DFT-PBE gives BaAl2HfO6 (space group R32) (remark: without LO-TO splitting) a highest-frequency Γ mode without LO–TO splitting of 729 1/cm.
LAK predicts that GaAlAsSb (space group No. 156) has a computed energy band gap of 0.00 eV.
rigid-ion Morse (force field) predicts that SnGe2SiO8 (space group No. 35) has a softest optical mode frequency at q = 0 (negative if unstable) of 133.1 1/cm.
optB88-vdW predicts that delafossite copper scandium oxide (space group No. 166) has a softest optical mode frequency at q = 0 (negative if unstable) of 113.3 1/cm.
DFT-PBEsol predicts that MnCoNi6 (space group No. 123) has a density of 9.086 g/cm³, a mean nearest-neighbour distance of 2.448 Å, a lattice parameter a of 3.486 Å, a lattice parameter c of 7.007 Å and a mean Co-site bond distance (CN = 12) of 2.450 Å.
DFT-r2SCAN gives KF (space group Fm-3m) an average electron effective mass of 0.55 m_e.
MACE-MPA-0 (machine-learned potential) predicts that CuIn2GeO6 (space group No. 187) has a bulk elastic modulus of 148 GPa.
DFT-PBEsol gives NbMoAs2 (space group Pmm2) a lattice parameter a of 3.348 Å, a b-axis lattice constant of 3.388 Å, a lattice parameter c of 5.803 Å, a density of 8.543 g/cm³, a mean nearest-neighbour distance of 2.564 Å and a minimum first-shell coordination distance d_min of Mo of 2.558 Å.